With HSE06 ΔSCF on r2SCAN+rVV10 geometries, we obtain for a surface Zr atom (bonded to 6 O, and to O of the adsorbate; 1.3 Å below the adsorbate-free surface's top heavy atom) beside intact adsorbed CO2 on bare (-111) surface of monoclinic ZrO2 (surface coverage 0.75 nm⁻²) (remark: its lab check passed, but had no case like this; its calibration, in a metal, may not carry over; less sure for a transition metal in a compound) a Zr 3d5/2 core-level binding energy (CLBE, from the surface's pre-adsorption vacuum level, aligned to one measured peak) of 186.86 eV.